Calculated properties

ZnInGa (P4/nmm) was studied in DFT (PBEsol), where its DOS near EF (about ±0.4 eV) equals 0.391 states/eV per atom.

A Na atom occupying a Zr lattice site (Na_Zr) (18-fold site) in Zr2Ru12Si7 (P-6) (1 in 4) was studied in vdW-DF3-opt2, where its DOS near EF (about ±0.4 eV) equals 0.848 states/eV per atom.

Within r2SCAN meta-GGA, a Sc atom occupying an Y lattice site (Sc_Y) in MgYAu4Zn2 (R-3m) (1 in 4) is found to have a DOS near EF (about ±0.4 eV) of 0.354 states/eV per atom.

Zr2Ir3In2 (R-3m) was studied in HSE06 hybrid DFT, where its DOS near EF (about ±0.4 eV) equals 0.222 states/eV per atom, its shear modulus (VRH average) equals 62.07 GPa, its E_VRH equals 165.6 GPa, its elastic constant C11 equals 274.7 GPa, its elastic constant C12 equals 125.0 GPa and its elastic constant C13 equals 110.5 GPa.

Within DFT-LDA, a neutral Sc-on-Mg antisite defect (Sc_Mg) in MgSc2InN (P4/mmm) (30-atom cell) is found to have a DOS near EF (about ±0.4 eV) of 0.292 states/eV per atom.

Within r2SCAN meta-GGA, ordered PtNiGe0.5Si0.5 (P4mm) is found to have a DOS near EF (about ±0.4 eV) of 0.190 states/eV per atom.

Ru3Sn2S2 (R-3m) was studied in r2SCAN+SOC, where its DOS near EF (about ±0.4 eV) equals 0.922 states/eV per atom.

Cu2HgSnSe3Te (Cm) was studied in PBEsol+D3(BJ), where its DOS near EF (about ±0.4 eV) equals 0.183 states/eV per atom.

Within rVV10, ordered ZrFe4Si0.5Ge1.5 (Amm2) is found to have a DOS near EF (about ±0.4 eV) of 0.904 states/eV per atom, a spin polarization near EF of -3.12 % and a maximum local spin moment of 0.996 μ_B.

Within DFT (PBEsol), a neutral Ag vacancy in Ca2AgGa5 (P21/m) (32-atom cell) is found to have a DOS near EF (about ±0.4 eV) of 0.332 states/eV per atom.

A neutral vacancy on the W sublattice (V_W) (next to 2 Ti and 12 W) in Ti3W5 (C2/m) (24-atom cell) was studied in HSE06 hybrid DFT, where its DOS near EF (about ±0.4 eV) equals 0.825 states/eV per atom.

Within HSE06 hybrid DFT, Nb4RuRhAl6 (P-3m1) (remark: doubtful: the average over energy may be far from the value at the Fermi level itself, and can even change the other way) is found to have a DOS near EF (about ±0.4 eV) of 0.452 states/eV per atom.

Within DFT (PBEsol), Al substituting for Si (6-fold site) in Yb3Cu4Si4 (C2/m) (1 in 12) (remark: doubtful: two programs disagree under PBEsol) is found to have a DOS near EF (about ±0.4 eV) of 3.352 states/eV per atom.

Nb5W (Cmmm) was studied in r2SCAN+SOC, where its DOS near EF (about ±0.4 eV) equals 1.171 states/eV per atom.

A neutral N vacancy (site 2 of 3) in Ti7CN6 (C2/m) (42-atom cell) was studied in r2SCAN+rVV10, where its DOS near EF (about ±0.4 eV) equals 0.388 states/eV per atom.

A N atom occupying an O lattice site (N_O) (next to 1 Nb and 2 Ru) in RuNbO4 (P-421m) (1 in 16) was studied in DFT (PBEsol), where its DOS near EF (about ±0.4 eV) equals 0.310 states/eV per atom.

Within HSE06 hybrid DFT, a neutral Ta vacancy (site 1 of 2) in CrTiTaC3 (Cm) (24-atom cell) is found to have a DOS near EF (about ±0.4 eV) of 0.230 states/eV per atom, a spin polarization near EF of -13.99 %, a total spin moment ms of the cell of 0.121 μ_B and a maximum local spin moment of 1.810 μ_B.

Within r2SCAN+SOC, a Hf atom occupying a Zr lattice site (Hf_Zr) (site 3 of 3) in ScZr5Ru4 (P4/mmm) (1 in 20) is found to have a DOS near EF (about ±0.4 eV) of 0.707 states/eV per atom.

Within DFT (PBEsol), a neutral vacancy on the Ni sublattice (V_Ni) (site 2 of 4) in PtNi4CuAl6 (P4mm) (24-atom cell) is found to have a DOS near EF (about ±0.4 eV) of 0.357 states/eV per atom.

A neutral vacancy on the Pt sublattice (V_Pt) in Sc2Pt2In (P4/mbm) (30-atom cell) was studied in DFT (PBEsol), where its DOS near EF (about ±0.4 eV) equals 0.659 states/eV per atom.

Within DFT (PBEsol), Ga substituting for Zn (next to 8 Zn) in YScZn6 (P4/mmm) (1 in 24) is found to have a DOS near EF (about ±0.4 eV) of 0.312 states/eV per atom.

Within HSE06 hybrid DFT, a neutral S interstitial (S_i) in Y3AsS2 (Immm) (30-atom cell) is found to have a DOS near EF (about ±0.4 eV) of 0.275 states/eV per atom.

VPt3 (P21/m) was studied in r2SCAN+rVV10, where its DOS near EF (about ±0.4 eV) equals 0.816 states/eV per atom.

A Ti atom occupying an Y lattice site (Ti_Y) (6-fold site) in YCo3Ga2 (P6/mmm) (1 in 6) was studied in r2SCAN meta-GGA (remark: doubtful), where its DOS near EF (about ±0.4 eV) equals 0.623 states/eV per atom, its spin polarization near EF equals -28.52 %, its total spin moment ms of the cell equals 20.6 μ_B and its maximum local spin moment equals 1.892 μ_B.